| Crystal | Space group | Method | Remark | Formation energy [eV/atom] |
|---|---|---|---|---|
| Ag₆Pd₂Mg | C2/m | MACE-MPA-0 (machine-learned potential) | - | -0.17 |
| ZnHg₂S₃ | Cmc2₁ | DFT (r2SCAN) | - | -0.48 |
| Cu₄MgCa₂ | I4/mcm | hybrid DFT (HSE06) | doubtful: it includes the strain energy of another functional's geometry | -0.04 |
| ZrTi5NbBi | Amm2 | DFT (r2SCAN) | - | -0.05 |
| Al₆Cu₅Ni | Cmmm | MACE-MPA-0 (machine-learned potential) | - | -0.25 |
| Ta3NbMn2Ru6 | I4mm | AM05 | doubtful: it includes the strain energy of another functional's geometry | -0.19 |
| CuMgCa | P2₁/c | MS-PBEl | doubtful: it includes the strain energy of another functional's geometry | -0.10 |
| Cu2Sn2AsP2Sb | C2 | vdW-DF2 | doubtful: it includes the strain energy of another functional's geometry | 0.06 |
| Ba3CaS4 | Cmmm | DFT-LDA | doubtful: it includes the strain energy of another functional's geometry | -2.19 |
| AlCdCuS₃ | Cm | hybrid DFT (HSE06) | - | -0.89 |
| Hg₃Cd₂S₃Se₂ | Imm2 | SOGGA | doubtful: it includes the strain energy of another functional's geometry | -0.31 |
| Sn₂NbS₄Se₂ | C2/m | HSE06+D3(BJ) | doubtful: it includes the strain energy of another functional's geometry | -0.65 |
| Au₈Nb₃Ta | Immm | DFT (r2SCAN) | - | -0.14 |
| Na₂FrSbS₄ | I-42m | r²SCAN+rVV10 | - | -1.04 |
| diyttrium carbide | Fd-3m | MACE-MPA-0 (machine-learned potential) | - | -0.34 |
| Bi₂PoSe₂ | R3m | HSE06+D3(BJ) | doubtful: it includes the strain energy of another functional's geometry | -0.34 |
| GaNb₄C₃ | P6₃/mmc | DFT (PBEsol) | - | -0.67 |
| ScIn3Ga2Al4N10 | C2 | hybrid DFT (HSE06) | - | -0.84 |
| RbSc5Te2Se6 | Cm | DFT (PBEsol) | - | -1.58 |
| Rh₄As₄Te₃Se | R3 | DFT (r2SCAN) | - | -0.57 |
| AgZrHfMg | P4mm | MACE-MPA-0 (machine-learned potential) | - | -0.12 |
| ZnMgSSe | Cm | DFT (r2SCAN) | - | -1.23 |
| Mg5Au3 | I4/mcm | DFT (PBEsol) | - | -0.52 |
| NiCoPdPt₃Si₆ | Pm | hybrid DFT (HSE06) | - | -0.59 |